Simulation summary

Crystal & Space group & System & Functional & Remark & Specific surface energy [J m-2] \\
\hline
Cu$_{2}$CdSnSe$_{2}$S$_{2}$(100) & C2 & - & r2SCAN meta-GGA & may be polar & 0.84 \\
Ag24OS7F8 & R3 & (10-11) surface & r2SCAN meta-GGA & - & 0.30 \\
HfTiAl(01$\bar{1}$2) & P$\bar{3}$m1 & - & r2SCAN meta-GGA & - & 1.93 \\
Ag$_{2}$CuSnS$_{4}$(102) & I$\bar{4}$2m & - & r2SCAN+rVV10 & - & 0.60 \\
Sc$_{2}$Zr(20$\bar{1}$) & C2/m & - & r2SCAN meta-GGA & - & 1.46 \\
Rb$_{3}$As(10$\bar{1}$1) & P6$_{3}$/mmc & - & r2SCAN+rVV10 & - & 0.27 \\
sudburyite (PdSb) & - & (20$\bar{2}$1) slab & r2SCAN meta-GGA & - & 0.77 \\
fluorite-type CoSi$_{2}$(110) & Fm$\bar{3}$m & no spin & r2SCAN+rVV10 & - & 2.22 \\
Co$_{14}$Pt(101) & P4$_{2}$/mnm & - & r2SCAN meta-GGA & - & 2.17 \\
Be8Cd8Sn16SbP31 & P1 & (110) surface & r2SCAN meta-GGA & - & 0.80 \\
ThFeAsN(101) & P4/nmm & - & r2SCAN meta-GGA & - & 1.19 \\
Cd$_{4}$Te$_{3}$S(010) & Pmm2 & - & r2SCAN+rVV10 & - & 0.39 \\